Calculated properties

| Formula | Space group | Method | Remark | ΔE_mix vs. I4/mmm RbAuO and I4/mmm CsAuO [meV atom⁻¹] |
|---|---|---|---|---|
| Cs₃RbAu₄O₄ | Imm2 | DFT (LDA) | doubtful: it includes the strain energy of another functional's geometry | 4.075 |